DFT results

Al3Li in Pm-3m, Cl at a vacancy of Al near Al on Li's site
functional: r2SCAN meta-GGA
distance of the Cl defect from the nearest ideal Al lattice position: 0.75 Å